DFT results

* hydroxylated monoclinic ZrO2(-111) facet bearing 4.5 bridging OH groups per square nanometer, tetrakis(dimethylamido)zirconium adsorbed on a full inhibitor layer of acetylacetone (enol) (bound by Hacac + OH* → C5H7O2* + H2O; 3.0 per nm²), less one molecule per cell,, supercell area of 1.33 nm²: r2SCAN+rVV10 (remark: the reference layer relaxed to a lower form) shortest N–H distance between the molecule and the surface (N in the molecule, H in the surface) 1.67 Å, shortest distance from the molecule's Zr to an inhibitor's O 2.57 Å, h(Zr) of the precursor above the uppermost heavy atom of the unperturbed layer -0.1 Å, adsorbate net charge from Bader analysis 0.10 e